Calculated properties

| Formula | Symmetry | System | Theory | (0001) out-of-plane strain [%] |
|---|---|---|---|---|
| Mo<sub>2</sub>S<sub>2</sub>SeTe | #156 | +3% biaxial strain in the (0001) plane | PBE+D3(BJ) | -1.091 |